DFT results

| crystal | symmetry | experimental value | theory | result |
|---|---|---|---|---|
| yttrium iridium phosphide Y₂Ir₅P₂ | P4/mmm, tetragonal | - | r2SCAN | density 13.75 g/cm³; energy above competing phases 11 meV/atom; cohesive energy 6.59 eV/atom; states at Fermi level 0.30 per eV per atom |
| CaNb₂Ru₃ intermetallic | P4/mmm, tetragonal | - | r2SCAN | density 8.49 g/cm³; energy above competing phases 9 meV/atom; cohesive energy 5.88 eV/atom; states at Fermi level 0.32 per eV per atom |
| manganese thiochromite (MnCr₂S₄) | C2/m, monoclinic | - | r2SCAN | density 3.91 g/cm³; energy above competing phases 32 meV/atom; cohesive energy 4.22 eV/atom |
| YCu₂ intermetallic | Imma, orthorhombic | - | r2SCAN | density 6.76 g/cm³; energy above competing phases -16 meV/atom; cohesive energy 4.22 eV/atom; states at Fermi level 0.60 per eV per atom |
| hexagonal YPdAl | - | - | r2SCAN | density 6.20 g/cm³; energy above competing phases 15 meV/atom; cohesive energy 4.84 eV/atom; states at Fermi level 0.67 per eV per atom |
| titanium carbide Ti₄C₃ | C2/m, monoclinic | - | r2SCAN | density 4.68 g/cm³; energy above competing phases 116 meV/atom; cohesive energy 6.77 eV/atom; states at Fermi level 0.37 per eV per atom |
| Cu3Au-type Mg₃In | - | - | r2SCAN | density 3.52 g/cm³; energy above competing phases -8 meV/atom; cohesive energy 2.00 eV/atom; states at Fermi level 0.37 per eV per atom |
| SrCdBi₂ intermetallic | I4/mmm, tetragonal | density = 8.35 g/cm³ (SrZnBi2 type, single crystal, X-ray density, X-ray diffraction) | r2SCAN+rVV10 | density 8.29 g/cm³; energy above competing phases -17 meV/atom; cohesive energy 2.69 eV/atom; states at Fermi level 0.19 per eV per atom |
| Bi2InTe4 | R-3m | - | r2SCAN+rVV10 | density 7.43 g/cm³; energy above competing phases 35 meV/atom; cohesive energy 2.82 eV/atom; states at Fermi level 0.51 per eV per atom |
| bismuth scandium oxide BiScO₄ | P2/c, monoclinic | - | r2SCAN | density 6.97 g/cm³; energy above competing phases 23 meV/atom; cohesive energy 5.08 eV/atom |
| HfMnAs | Pnma | - | r2SCAN | density 10.71 g/cm³; energy above competing phases 5 meV/atom; cohesive energy 4.92 eV/atom; states at Fermi level 0.56 per eV per atom |
| zirconium iron germanide ZrFe₆Ge₆ | P6/mmm, hexagonal | - | r2SCAN | density 7.92 g/cm³; energy above competing phases -15 meV/atom; cohesive energy 4.59 eV/atom; states at Fermi level 0.19 per eV per atom |
| Fe₆Ga₂Al intermetallic | C2/m, monoclinic | - | r2SCAN | density 7.39 g/cm³; energy above competing phases 35 meV/atom; cohesive energy 4.26 eV/atom; states at Fermi level 0.32 per eV per atom |
| Ba3SrMg4F16 | Cm | - | r2SCAN | density 4.39 g/cm³; energy above competing phases 14 meV/atom; cohesive energy 5.21 eV/atom |
| PZT 75/25 (Pb₄Zr₃TiO₁₂) | Pm, monoclinic | - | r2SCAN | density 7.84 g/cm³; energy above competing phases 31 meV/atom; cohesive energy 6.02 eV/atom |
| Fe₂Ni₃ intermetallic | I4/mmm, tetragonal | - | r2SCAN | density 8.69 g/cm³; energy above competing phases 31 meV/atom; cohesive energy 4.73 eV/atom; states at Fermi level 0.62 per eV per atom |
| scandium lead carbide Sc₃PbC | Pm-3m, cubic | - | r2SCAN+rVV10 | density 6.31 g/cm³; energy above competing phases -55 meV/atom; cohesive energy 5.53 eV/atom; states at Fermi level 0.51 per eV per atom |
| pyrochlore lutetium titanate | Fd-3m, cubic | density = 7290 kg/m³, or 7.29 g/cm³ | r2SCAN | density 7.41 g/cm³; energy above competing phases 19 meV/atom; cohesive energy 7.04 eV/atom |
| scandium indium sulfide ScIn₃S₆ | I4₁/amd, tetragonal | - | r2SCAN+rVV10 | density 4.13 g/cm³; energy above competing phases 26 meV/atom; cohesive energy 4.17 eV/atom |
| erbium manganese silicide ErMnSi | Pnma, orthorhombic | - | r2SCAN | density 7.49 g/cm³; energy above competing phases -8 meV/atom; states at Fermi level 0.76 per eV per atom |
| NdZnSbO | P4/nmm | - | HSEsol | density 7.14 g/cm³; energy above competing phases -58 meV/atom |
| magnesium mercury selenide Mg₂HgSe₃ | Cmc2₁, orthorhombic | - | r2SCAN | density 4.93 g/cm³; energy above competing phases 13 meV/atom; cohesive energy 2.97 eV/atom |
| MnFe2B4 | Immm | - | r2SCAN | density 6.28 g/cm³; energy above competing phases 31 meV/atom; cohesive energy 5.61 eV/atom; states at Fermi level 0.26 per eV per atom |
| Ag2ZnGeTeS3 | Cm | - | r2SCAN | density 5.13 g/cm³; energy above competing phases 65 meV/atom; cohesive energy 3.15 eV/atom |